First-principles data

Crystal, Symmetry, Theory, Density by the RPA [g/cm³], measured
BiInO3 (bismuth indate), "R3c, rhombohedral", derived from the RPA on the volume (on r2SCAN's orbitals), 8.59, -
Ta2NiH3, "Cc, monoclinic", derived from the RPA on the volume (on r2SCAN's orbitals), 13.34, -
hcp ruthenium, "P63/mmc, hexagonal", derived from the RPA on the volume (on r2SCAN's orbitals), 12.31, density = 12.45 g/cm³ (hexagonal)
AlPO4 (aluminum phosphate), "I-4, tetragonal", derived from the RPA on the volume (on r2SCAN's orbitals), 2.19, "AlPO4 (berlinite (trigonal), P3121): density = 2.63 g/cm³ (from lattice parameters)"
LaMgSi2, "Cmmm, orthorhombic", derived from the RPA on the volume (on r2SCAN's orbitals), 4.28, -
La3YO6, "R-3, rhombohedral", derived from the RPA on the volume (on r2SCAN's orbitals), 5.72, -